First-principles data

With HSE06 ΔSCF, we obtain for a Si atom (bonded to 1 H at 1.46 Å and 3 O at 1.63 Å; 5.8 Å into the amorphous SiO2 from the interface) in a stack of nitrided SiO2 on Si(001) (remark: atoms' shifts narrowly missed their lab check; one small model of the interface; the frozen core made Si's shifts 12% too large in test molecules; includes this model's interface dipole) a Si 2p BE shift (reference: mean Si⁰ peak position inside the Si layer) of 3.46 eV. With PBEsol ΔSCF on r²SCAN geometries, we obtain for a substitutional Tc atom (Tc(Si)) in c-silicon (charge -1, atom: Si with 1 Tc at 2.33 Å and 3 Si at 2.36 Å, 2.3 Å from the defect) (remark: such values missed their lab check; one k-point can split like atoms by about 0.3 eV; the frozen core may make Si's shifts 10 to 20% too large) a Si 2p binding energy shift with respect to the pristine bulk of -0.77 eV.